compound	case	functional	remark	initial-state O 1s core-level binding energy shift relative to the O average in the defect-free film [eV]	initial-state contribution to the O 1s binding energy shift, referenced to the same atom with no defect present [eV]
amorphous In2O3	O atom (bonded to 3 In; to 4 In without the defect; 1.98 Å from the defect) at an O vacancy (charge 0; the missing O was bonded to 4 In; nearest metals In at 1.8 Å, In at 2.2 Å, In at 2.9 Å, In at 3.0 Å and In at 3.1 Å)	DFT (r2SCAN)	not checked against measurements; a learned potential made the glass; it may ionize in a larger cell; includes a lasting rearrangement of the glass; with the core hole its sign may differ	0.12	0.03
amorphous InGaZnO$_4$ cooled from the melt at 3 K/ps	O atom (bonded to 1 In, 1 Ga and 1 Zn; 3.42 Å from the defect) at interstitial H (charge -1; as a hydroxyl; nearest metals Ga at 2.3 Å, Zn at 2.5 Å, Zn at 2.6 Å, In at 3.0 Å and Zn at 3.1 Å)	DFT (r2SCAN)	not checked against measurements; a learned potential made the glass; it may ionize in a larger cell; metals trap two of the electrons, and in HSE06 such forms are almost never as stable as charge +1; without the cell's charged background, about 0.2 eV higher per unit of positive charge; with the core hole its sign may differ	-0.14	0.12
amorphous In-Zn-O with In:Zn = 1:1	O atom (bonded to 2 In and 2 Zn; 2.84 Å from the defect) at an O vacancy holding one H (charge +1; as H on metal; the missing O was bonded to 1 In and 3 Zn; nearest metals Zn at 1.9 Å, In at 1.9 Å, Zn at 2.1 Å, Zn at 2.6 Å and Zn at 3.3 Å)	DFT (r2SCAN)	not checked against measurements; a learned potential made the glass; without the cell's charged background, about 0.2 eV higher per unit of positive charge; with the core hole its sign may differ	-0.04	0.03
amorphous In-Ga-Zn oxide (In:Ga:Zn = 2:1:1)	O atom (neighbours Ga at 2.03 Å (which has 5 O), In at 2.03 Å (4 O), In at 2.14 Å (5 O), In at 2.39 Å (7 O); 2.75 Å from the defect) at an O vacancy (charge +2; the missing O was bonded to 3 In and 1 Zn; nearest metals In at 2.4 Å, Zn at 2.5 Å, In at 2.6 Å, In at 2.6 Å and In at 3.4 Å)	DFT (r2SCAN)	not checked against measurements; a learned potential made the glass; without the cell's charged background, about 0.2 eV higher per unit of positive charge; with the core hole its sign may differ	0.40	0.60
amorphous Ga2O3	O atom (bonded to 3 Ga; 2.68 Å from the defect) at interstitial H (charge -1; as a hydroxyl; nearest metals Ga at 2.5 Å, Ga at 2.5 Å, Ga at 2.6 Å, Ga at 2.7 Å and Ga at 2.7 Å)	DFT (r2SCAN)	not checked against measurements; a learned potential made the glass; metals trap two of the electrons, and in HSE06 such forms are almost never as stable as charge +1; includes a lasting rearrangement of the glass; without the cell's charged background, about 0.2 eV higher per unit of positive charge; with the core hole its sign may differ	0.34	0.01
In-Ga-Zn oxide (amorphous, 1:3:6 metal atomic ratio)	O atom (bonded to 4 Zn; 2.86 Å from the defect) at an O vacancy holding one H (charge +1; as H on metal; the missing O was bonded to 2 Ga and 2 Zn; nearest metals Ga at 1.8 Å, Ga at 2.3 Å, Zn at 2.3 Å, Zn at 2.5 Å and Zn at 3.2 Å)	DFT (r2SCAN)	not checked against measurements; a learned potential made the glass; without the cell's charged background, about 0.2 eV higher per unit of positive charge; with the core hole its sign may differ	-0.57	0.01
amorphous In-Zn-O with In:Zn = 1:2	O atom (bonded to 3 In and 1 Zn; 2.80 Å from the defect) at an O vacancy holding two H (charge 0; as two H on metals; the missing O was bonded to 2 In and 2 Zn; nearest metals Zn at 1.9 Å, In at 2.1 Å, In at 2.2 Å, Zn at 3.0 Å and Zn at 3.3 Å)	DFT (r2SCAN)	not checked against measurements; a learned potential made the glass; with the core hole its sign may differ	-0.01	0.07
In-Ga-Zn oxide (amorphous, 1:3:2 metal atomic ratio)	O atom (bonded to 1 In and 2 Ga; 3.66 Å from the defect) at interstitial H (charge +1; as a hydroxyl; nearest metals Zn at 2.4 Å, Zn at 2.5 Å, Ga at 2.6 Å, Zn at 2.7 Å and In at 2.7 Å)	DFT (r2SCAN)	not checked against measurements; a learned potential made the glass; without the cell's charged background, about 0.2 eV higher per unit of positive charge; with the core hole its sign may differ	-0.37	0.03
amorphous In-Zn-O with In:Zn = 5:1	O atom (bonded to 3 In and 1 Zn; 3.27 Å from the defect) at an O vacancy holding one H (charge +1; as H on metal; the missing O was bonded to 4 In and 1 Zn; nearest metals Zn at 1.9 Å, In at 2.4 Å, In at 2.6 Å, In at 2.8 Å and In at 2.8 Å)	DFT (r2SCAN)	not checked against measurements; a learned potential made the glass; without the cell's charged background, about 0.2 eV higher per unit of positive charge; with the core hole its sign may differ	0.08	0.22
In-Ga-Zn oxide (amorphous, 4:1:1 metal atomic ratio)	O atom (neighbours Ga at 1.92 Å (which has 6 O), Zn at 1.95 Å (4 O), In at 2.04 Å (6 O); 3.36 Å from the defect) at an O vacancy holding two H (charge 0; as two H on metals; the missing O was bonded to 3 In and 1 Zn; nearest metals In at 2.1 Å, In at 2.1 Å, In at 2.1 Å, In at 3.3 Å and In at 3.8 Å)	DFT (r2SCAN)	not checked against measurements; a learned potential made the glass; includes a lasting rearrangement of the glass; with the core hole its sign may differ	-0.30	-0.58
In-Ga-Zn oxide (amorphous, 3:1:2 metal atomic ratio)	O atom (bonded to 3 In and 1 Ga; to 2 In and 1 Ga without the defect; 3.07 Å from the defect) at interstitial H (charge +1; as a hydroxyl; nearest metals In at 2.6 Å, In at 2.6 Å, In at 2.7 Å, In at 3.1 Å and In at 3.3 Å)	DFT (r2SCAN)	not checked against measurements; a learned potential made the glass; without the cell's charged background, about 0.2 eV higher per unit of positive charge; with the core hole its sign may differ	-0.26	0.10
In-Ga-Zn oxide (amorphous, 4:2:3 metal atomic ratio)	O atom (of a hydroxyl; neighbours In at 2.30 Å (which has 6 O), In at 2.33 Å (5 O), In at 2.33 Å (5 O); H at 0.971 Å; 0.97 Å from the defect) at interstitial H (charge -1; as a hydroxyl; nearest metals Zn at 2.5 Å, In at 2.7 Å, In at 2.7 Å, In at 2.9 Å and Ga at 3.1 Å)	DFT (r2SCAN)	not checked against measurements; a learned potential made the glass; it may ionize in a larger cell; metals trap two of the electrons, and in HSE06 such forms are almost never as stable as charge +1; without the cell's charged background, about 0.2 eV higher per unit of positive charge; with the core hole its sign may differ	0.55	0.80